We ran r2SCAN0 on triclinic Ba4Hg2AsP3 (P1) (ordering with P1 symmetry, 44% of pairs unlike) (remark: doubtful: it includes the strain energy of another functional's geometry) and found that its total energy with respect to the Cm configuration with 44% unlike-atom pairs is 3.075 meV/atom.

We ran vdW-DF2 on monoclinic ordered InSe1.25S0.75 (Cm) (ordering with Cm symmetry, 33% of pairs unlike) (remark: doubtful: it includes the strain energy of another functional's geometry) and found that its total energy with respect to the Cm configuration with 44% unlike-atom pairs is -0.055 meV/atom.